Calculations on NaLiMn3Te4 (Cm) with SCAN (remark: doubtful: it includes the strain energy of another functional's geometry) yield a formation energy of -0.64 eV/atom. Calculations on Y6Ni2LiCu3Al6 (P-6) with PET-OMat-S (machine-learned potential) yield a formation energy of -0.47 eV/atom. Calculations on BaRu2O8 (C2/m) with MACE-MPA-0 (machine-learned potential) yield a formation energy of -1.35 eV/atom. Calculations on RuSb (Pnma) with OFR2 (remark: doubtful: it includes the strain energy of another functional's geometry) yield a formation energy of -0.12 eV/atom. With r2SCAN+D3(BJ), we obtain for Ti2Pd2GaBi (I-42d) a formation energy of -0.50 eV/atom. With DFT-PBEsol, we obtain for chalcopyrite ZnGeN2 (remark: doubtful: two programs disagree under PBEsol) a formation energy of -0.34 eV/atom. With HSE06+D3(BJ), we obtain for GeSeTe (Pmm2) (remark: doubtful: it includes the strain energy of another functional's geometry) a formation energy of -0.09 eV/atom. Calculations on Pd3Bi (Pmma) with AM05 (remark: doubtful: it includes the strain energy of another functional's geometry) yield a formation energy of -0.23 eV/atom. Calculations on Sc2Zr2N3 (C2/m) with DFT (r2SCAN) yield a formation energy of -1.79 eV/atom. Calculations on CdHgSe2 (Cm) with hybrid DFT (HSE06) yield a formation energy of -0.53 eV/atom. With DFT (r2SCAN), we obtain for RuRh8 (I4/mmm) a formation energy of 0.00 eV/atom. With DFT (r2SCAN), we obtain for Ag2CdSiS4 (Pmn2_1) a formation energy of -0.58 eV/atom. With OFR2, we obtain for CuGaSe2 (I-42m) a formation energy of -0.39 eV/atom. When CuGaSe2 (I-42d) is measured, the formation enthalpy is -316.6 kJ/mol. Calculations on Mn2SeSO8 (Amm2) with DFT-PBEsol yield a formation energy of -1.23 eV/atom. With DFT (r2SCAN), we obtain for K2LiInAs2 (Cmce) a formation energy of -0.73 eV/atom. With DFT-PBEsol, we obtain for K2Al2SeSTe2 (C2) a formation energy of -0.92 eV/atom.